Relaxed structures from a DFT study of the aqueous cleavage of the Si-Ge bond of SiH(OH)2-GeH3 (a cluster model of SiGe) by OH⁻ with N(CH3)4⁺; 3 further explicit waters, its parts already together

They can include metastable forms and fragments. Learned potentials proposed many of the starting structures.

The reactants' complex (4 C, 1 Ge, 25 H, 1 N, 6 O and 1 Si atoms, singlet), relaxed in B3LYP-D4 in a continuum of water:
38
pbc="F F F"
O -1.498 -0.93 -3.261
Si -1.919 0.027 -2.05
O -2.031 -0.751 -0.579
Ge -0.358 1.858 -1.847
O 1.033 -0.999 -3.887
C -1.141 1.234 2.333
N 0.319 0.998 2.577
C 1.087 2.238 2.23
C 0.538 0.66 4.02
C 0.791 -0.137 1.719
O 2.095 -1.421 -1.417
O -1.334 -3.514 -2.762
O -0.136 -2.728 -0.383
H 1.271 -0.133 -4.25
H -3.278 0.634 -2.207
H -1.323 -1.423 -0.405
H -0.127 2.583 -3.201
H 1.051 1.44 -1.356
H -0.828 2.962 -0.863
H 0.044 -0.938 -3.675
H -1.687 0.315 2.58
H -1.28 1.488 1.277
H -1.471 2.06 2.974
H 2.152 2.049 2.41
H 0.912 2.471 1.174
H 0.732 3.057 2.867
H 1.61 0.492 4.179
H -0.03 -0.248 4.254
H 0.187 1.499 4.632
H 0.221 -1.034 1.982
H 0.62 0.127 0.67
H 1.86 -0.293 1.905
H 1.749 -1.231 -2.329
H 2.139 -0.551 -0.991
H -1.423 -2.537 -3
H -0.74 -3.886 -3.431
H -0.495 -3.153 -1.197
H 0.689 -2.283 -0.691

The products' complex (4 C, 1 Ge, 25 H, 1 N, 6 O and 1 Si atoms, singlet), relaxed in B3LYP-D4 in a continuum of water:
38
pbc="F F F"
O -2.858 -0.92 0.035
Si -2.798 0.383 1.062
O -1.808 -0.063 2.332
Ge 2.288 0.62 3.318
O -2.359 1.734 0.347
C 2.805 -1.123 -0.56
N 1.321 -1.082 -0.762
C 0.65 -1.914 0.29
C 0.983 -1.624 -2.117
C 0.841 0.334 -0.659
O -1.921 2.058 -2.182
O -0.386 3.196 1.324
O -2.626 -0.503 -2.671
H -3.491 -0.528 -3.106
H -4.118 0.463 1.741
H -0.854 -0.106 2.16
H 0.964 -0.161 3.356
H 3.432 -0.335 2.935
H 2.564 1.229 4.704
H -1.124 2.613 0.97
H 3.032 -0.73 0.438
H 3.279 -0.506 -1.332
H 3.139 -2.164 -0.645
H -0.432 -1.872 0.127
H 1.015 -2.944 0.203
H 0.902 -1.499 1.272
H 1.487 -1.009 -2.873
H 1.331 -2.662 -2.174
H -0.103 -1.575 -2.25
H 1.339 0.928 -1.433
H -0.243 0.347 -0.807
H 1.091 0.716 0.337
H -2.111 1.957 -1.187
H -2.55 2.722 -2.5
H 2.195 1.745 2.273
H 0.315 2.58 1.586
H -2.391 0.461 -2.616
H -2.798 -0.764 -0.939

An intermediate (4 C, 1 Ge, 25 H, 1 N, 6 O and 1 Si atoms, singlet), relaxed in B3LYP-D4 in a continuum of water:
38
pbc="F F F"
O 1.315 -0.465 -1.658
Si 0.134 -1.514 -2.208
O -1.343 -1.687 -1.38
Ge -0.778 0.545 -3.551
O 0.832 -2.888 -1.343
C -0.645 2.633 2.506
N -0.434 1.799 1.28
C 0.377 2.571 0.283
C -1.762 1.45 0.676
C 0.292 0.541 1.648
O 3.224 -1.12 0.315
O 1.302 -2.858 1.265
O -1.551 -2.535 1.263
H 1.987 -0.81 -1.027
H 0.251 -2.197 -3.532
H -2.005 -1.013 -1.591
H -2.042 0.334 -4.476
H 0.259 1.035 -4.634
H -1.154 1.928 -2.891
H -0.607 -2.678 1.474
H -1.173 3.55 2.218
H -1.244 2.056 3.221
H 0.335 2.874 2.935
H 1.344 2.818 0.739
H -0.169 3.486 0.024
H 0.521 1.947 -0.605
H -1.587 0.857 -0.227
H -2.336 0.871 1.409
H -2.285 2.381 0.426
H 1.265 0.813 2.075
H 0.428 -0.057 0.743
H -0.31 -0.006 2.382
H 3.28 -0.311 0.846
H 2.63 -1.719 0.825
H 1.629 -3.726 1.543
H 1.116 -2.941 0.283
H -1.52 -2.235 0.327
H 0.422 -3.731 -1.585

An intermediate (4 C, 1 Ge, 25 H, 1 N, 6 O and 1 Si atoms, singlet), relaxed in B3LYP-D4 in a continuum of water:
38
pbc="F F F"
O -2.424 -0.628 0.761
Si -2.633 0.854 1.429
O -2.084 0.814 2.967
Ge 1.151 0.122 3.425
O -1.898 2.018 0.523
C 2.811 -1.257 -0.49
N 1.397 -1.203 -0.986
C 0.594 -2.279 -0.319
C 1.378 -1.41 -2.47
C 0.804 0.135 -0.662
O -1.996 1.828 -2.225
O 0.53 2.957 1.139
O -2.594 -0.827 -1.937
H -3.496 -1.009 -2.24
H -4.064 1.21 1.485
H -1.13 0.542 3.133
H 2.021 -1.13 2.946
H 2.035 1.183 2.595
H 1.968 0.345 4.783
H -0.988 2.347 0.768
H 2.804 -1.103 0.595
H 3.383 -0.463 -0.985
H 3.228 -2.241 -0.736
H -0.432 -2.233 -0.7
H 1.049 -3.249 -0.556
H 0.608 -2.102 0.762
H 1.97 -0.616 -2.939
H 1.811 -2.393 -2.691
H 0.338 -1.364 -2.813
H 1.419 0.912 -1.131
H -0.217 0.166 -1.051
H 0.798 0.258 0.426
H -1.971 1.982 -1.25
H -2.71 2.394 -2.553
H 1.019 2.308 1.687
H 0.457 3.744 1.701
H -2.429 0.121 -2.167
H -2.506 -0.731 -0.224
